Cu2HgSiS4 (Pmn21), Au substituting for Hg, 1 in 4 by r²SCAN -> unit-cell parameter a 7.580 Å, unit-cell parameter b 6.417 Å, unit-cell edge length c 6.266 Å, mean dopant-site bond length (CN = 4) 2.510 Å, change in cell volume per atom -0.793 %
ordered CdS$_{0.4}$Se$_{0.6}$ (1 0 0) (Imm2, #44), 8.5 Å thick film by r²SCAN -> CBM depth below vacuum 4.2 eV
inverse Heusler Mn$_{2}$CoGa (F$\bar{4}$3m, #216), Mo substitutional on Mn (Mo$_{Mn}$) (next to 4 Co and 4 Mn), substituted fraction x = 1/16 by r²SCAN -> density of states within about 0.4 eV of the Fermi energy 0.384 states/eV per atom, spin polarization near the Fermi level 18.73 %, M$_{tot}$ per cell 63 μ_B, largest local magnetic moment (spin contribution) 3.803 μ_B
Sr3LaTaAl3O12 (Amm2), neutral Al vacancy (site 2 of 2), 40-atom cell, from the pure elements by r²SCAN -> ΔE$_{f}$ 14.0 eV